According to r2SCAN+rVV10, a free-standing (001) film of 6 cation layers cut from monoclinic (P21/c) HfO2 (with 2 NH3 taken up on each face per 26 Å² cell) (remark: not checked against measurements) has an avg. cation Bader charge, cation layer no. 1 from surface, avg. of both faces of 2.61 e, an avg. cation Bader charge, cation layer no. 2 from surface, avg. of both faces of 2.65 e and an avg. cation Bader charge, cation layer no. 3 from surface, avg. of both faces of 2.65 e.
According to LAK on r2SCAN geometries, an O atom (bonded to 1 In and 2 Ga; to 2 In and 2 Ga without the defect; 3.39 Å from the defect) at interstitial H (charge +1; as a hydroxyl; nearest metals In at 2.7 Å, In at 2.7 Å, In at 2.7 Å, Ga at 3.0 Å and In at 3.3 Å) in amorphous oxide of In and Ga in the atomic ratio 1:1 (remark: such values missed their lab check; a learned potential made the glass) has a C_Q(¹⁷O) of 4.84 MHz.
According to HSE06 hybrid DFT, a Si vacancy near the interface of SiO2 on 4H-SiC(11-20) (at a depth of 5.3 Å in the 4H-SiC from interface 2, site bound to 4 C) (remark: one site in one model; the defect moves or rebonds away from this site; this method missed its lab check) has a thermodynamic transition level ε(+1/0) relative to the valence band maximum of amorphous SiO₂ of 4.06 eV, a thermodynamic transition level (+1/0), energy below the conduction band minimum of amorphous SiO₂ of 3.42 eV, a (0/-1) charge transition level above the VBM of 4H-SiC of 2.04 eV, a 0/-1 ionization level below the CBM of 4H-SiC of 1.09 eV, a thermodynamic transition level ε(0/-1) relative to the valence band maximum of amorphous SiO₂ of 4.17 eV and a thermodynamic transition level (0/-1), energy below the conduction band minimum of amorphous SiO₂ of 3.30 eV.
According to LAK on r2SCAN geometries, a Ga atom (bonded to 5 O; 3.04 Å from the defect) at an O vacancy holding one H (charge -1; as H on metal; the missing O was bonded to 1 In, 1 Ga and 1 Zn; nearest metals In at 1.5 Å, Ga at 1.6 Å, Ga at 2.6 Å, Ga at 3.5 Å and Ga at 3.6 Å) in amorphous InGaZnO4 (remark: such values missed their lab check; a learned potential made the glass; the structure isn't a minimum in HSE06; metals trap two of the electrons, and in HSE06 such forms are almost never as stable as charge +1) has a C_Q (e²qQ/h) of ⁷¹Ga of 9.7 MHz.
At the RPBE level, NO adsorbed on the bare (111) facet of Ir (molecularly adsorbed at 0.98 per nm²) (remark: the same calculation in r2SCAN+rVV10 missed its lab check) shows an E_ads (negative for stable adsorption) of -1.51 eV.
At the r2SCAN-D4//ωB97X-D3(BJ) level, the gas-phase dissociation InHBr → InBr + H (remark: not checked against measurements) shows a bond dissociation energy at 0 K of 0.95 eV.
At the rev-vdW-DF2 level, the bond scission of adsorbed CH₂CHCHCH₂ that gives CH₂CHCHCH* and H* on ruthenium (0001) shows a length of the breaking C-H bond in the transition state of 1.56 Å, an imaginary frequency of the transition state (magnitude, rigid slab) of 826 cm⁻¹, a net adsorbate charge at the transition state from Bader analysis of -0.51 e and a ZPE correction to E_a,fwd of -0.10 eV.
According to B2GP-PLYP-D3(BJ)//ωB97X-D3(BJ), gaseous Nb(SH)5 (name: pentakis(sulfanyl)niobium) (remark: not checked against measurements) has a vertical IE of 8.96 eV, an adiabatic ionisation energy to the rearranged cation of 8.49 eV, an EA_v of 1.99 eV, an adiabatic electron affinity of 2.78 eV and an E(neutral) − E(anion) at the anion's equilibrium geometry of 3.17 eV.
At the B2GP-PLYP-D3(BJ)//ωB97X-D3(BJ) level, the gas-phase dissociation CF3C≡CF → C3F3 + F (parent molecule: tetrafluoropropyne) (remark: not checked against measurements) shows a bond dissociation energy at 0 K of 4.96 eV.
At the r2SCAN+rVV10 level, F on N's site in free-standing monolayer h-BN (remark: such values missed their lab check) shows a (2+/1+) CTL above the VBM of -0.60 eV, a vacuum-aligned ε(+2/+1) of -6.64 eV, a (1+/0) CTL above the VBM of -0.37 eV, a vacuum-aligned ε(+1/0) of -6.41 eV, a (0/1-) CTL above the VBM of 4.84 eV and a vacuum-aligned ε(0/-1) of -1.20 eV.
At the transition-state theory on r2SCAN+rVV10 level, the reaction [C2H3O2]* + Ru(EtCp)2 → EtCp* + [C2H3O2]Ru(EtCp)* (Ru(EtCp)2 = bis(ethylcyclopentadienyl)ruthenium) at a full inhibitor layer of acetic acid (bound by AcOH → C2H3O2* + ½ H2; 6.8 per nm²) on clean Co(0001) (A = 1.47 nm², P = 10 Pa) (remark: not checked against measurements; a surface atom is drawn up, over an unknown barrier; from a constrained structure, not a true saddle; with estimated vibrations) shows a log10(A / s⁻¹) for the reaction from the adsorbed state at 250 °C of 13.1 and a log10[k(250 °C)/s⁻¹] for the adsorbed precursor state reacting of -46.1.
According to transition-state theory on r2SCAN on r2SCAN+rVV10 geometries, one H2 molecule in glassy SiO₂ (remark: not checked against measurements; a learned potential made the glass; uncertain by an order of magnitude or more; in some cells one of the path's saddles is unconfirmed, so the barrier may be too low) has a decadic logarithm of the gas permeability coefficient in mol/(m s Pa), low-concentration limit, 25 °C, median of 5 model cells of -20.6, a decadic logarithm of the gas permeability coefficient in mol/(m s Pa), low-concentration limit, 200 °C, median of 5 model cells of -17.8, a decadic logarithm of the gas permeability coefficient in mol/(m s Pa), low-concentration limit, 400 °C, median of 5 model cells of -16.3 and a decadic logarithm of the gas permeability coefficient in mol/(m s Pa), low-concentration limit, 900 °C, median of 5 model cells of -14.7.
At the DFT (PBEsol) level, Sb at the Cu(111)/β-Si₃N₄(0001) coincidence interface (one solute per 0.50 nm² of interface, lattice-matched at 9:1 surface cells with a 0° twist, mismatch strain of -0.3% and -0.3% taken up by Si₃N₄) (remark: the same calculation in r2SCAN missed its lab check; an idealized interface, with no sites tried inside the Si3N4; the conductor would break within itself first; the fracture surfaces are metastable) shows an effect of solute on work of separation, per solute atom, Rice-Wang (positive = cohesion-enhancing, negative = embrittling), Cu-side fracture surface carrying the solute of -1.50 eV.
At the r2SCAN+rVV10 level, dichlorobis(cyclopentadienyl)hafnium adsorbed on bare C54-phase TiSi₂(001) (in-plane cell area 1.57 nm²) (remark: not checked against measurements; the adsorbed molecule has a nearly broken bond; the slab has a lower form) shows a molecular adsorption energy (negative if bound) of -2.38 eV.
At the optB88-vdW//rev-vdW-DF2 level, a cyclo[CH₂CH₂CH₂CH₂CH₂] adsorbate on CsCl-type RuSi(110), Ru/Si-terminated (remark: the same calculation in rev-vdW-DF2 missed its lab check on binding energies) shows a harmonic-oscillator adsorption free energy at 10 Pa, 200 °C of 0.56 eV, a harmonic-oscillator adsorption free energy at 10 Pa, 300 °C of 0.80 eV and a harmonic-oscillator adsorption free energy at 10 Pa, 400 °C of 1.05 eV.
According to r2SCAN on r2SCAN+rVV10 geometries, an O atom (in C13H17HfO; bonded to C and Hf; accepting an H bond from O) of the adsorbed product of the step O-H* + Hf(MeCp)2Me(OMe) → O-Hf(MeCp)2(OMe)* + CH4 on hydroxylated α-Al₂O₃(0001) slab carrying 15.3 bridging OH groups per square nanometer of surface (coverage 0.73 × 10¹⁴ cm⁻²) (remark: the product may have lower forms) has a Bader effective charge of oxygen in the ground state of -1.24 e, a Bader atomic charge q(O) in the core-hole final state, hole charge counted of -0.72 e and a number of electrons gained by the adsorbate on core-hole formation from Bader analysis, which overestimates the charge transfer of 0.15.
According to TASK on r2SCAN geometries, 1.3×10²¹ cm⁻³ B-doped SiC (polytype 4H, P63mc, Si-site dopant fraction 2.78%) (uncharged dopants in a regular array, each on a hexagonal site next to 4 carbon atoms, r2SCAN lattice as before doping, 3m symmetry at the dopant, SOC ignored) (remark: not checked against measurements; another form is close in energy, and other methods may prefer it) has a free-hole density normalized to the dopant density (p/N_dop) of 1.
At the r2SCAN meta-GGA level, a water interstitial (H2O or 2 OH) in amorphous In-Ga-Zn oxide of atomic ratio In:Ga:Zn = 10:1:1 (at a site beside a void where it rests at charge 0 as two hydroxyls, with O bonded to In at 2.18 Å, In at 2.29 Å, In at 2.45 Å, and O bonded to Zn at 2.07 Å, In at 2.29 Å, In at 2.44 Å) (remark: a learned potential made the glass; not checked against measurements, and a related check on crystals missed; one site in one model; includes a lasting rearrangement of the glass) shows an E(2 OH) − E(intact molecule) of -0.76 eV.
According to r2SCAN on r2SCAN+rVV10 geometries, a C atom (bonded to 2 C and N) of intact adsorbed aniline on pristine β-Si₃N₄(0001) (coverage 0.67 × 10¹⁴ cm⁻²) (remark: the surface is metastable, as it has a lower form) has a Bader effective charge of carbon in the ground state of 0.07 e, a Bader atomic charge q(C) in the core-hole final state, hole charge counted of -0.90 e and a number of electrons gained by the adsorbate on core-hole formation from Bader analysis, which overestimates the charge transfer of 0.40.
According to DD-r2SCAN, the Fᵢ defect in monoclinic zirconium oxide (overall spin moment 1 μB when the defect charge is 0, 0 μB when it is -1, metastable arrangement when it is -1) (remark: such values missed their lab check) has an emission FWHM at 0 K for electron capture in charge state 0 of 0.66 eV.
According to DFT-LDA, w-ZnO:Sr with Sr at 4.17% of cation sites (stress-free, Zn₄₆Sr₂O₄₈ SQS supercell, one configuration) (remark: not checked against measurements) has a thickness-mode electromechanical coupling coefficient kt² of 8.4 %.
According to r2SCAN with semicore states, an O atom (bonded to 3 In at 2.08 to 2.21 Å) in non-crystalline In₂O₃ (undefected host, quenched structure no. 2) (remark: such values missed their lab check; a learned potential made the glass) has a C_Q(¹⁷O) of 5.68 MHz.
At the scalar-relativistic PBE0 level, the Cu–Xe pair (neutral atoms, isolated) (lowest electronic state found, head-on collision, vs. center-of-mass energy) (remark: not checked against measurements) shows a classical turning point at 1000 eV of 0.640 Å and a classical turning point at 3000 eV of 0.4579 Å.
According to a collision-limit estimate on CCSD(T)//PBE0-D3(BJ), the gas-phase reaction Hf(OH)(OMe)3 → Hf(OH)(OMe)2 + OMe (remark: not checked against measurements) has an upper-limit estimate of log10(k_∞ / s⁻¹) at T = 200 °C of -36.0, an upper-limit estimate of log10(k_∞ / s⁻¹) at T = 300 °C of -26.4 and an upper-limit estimate of log10(k_∞ / s⁻¹) at T = 400 °C of -19.6.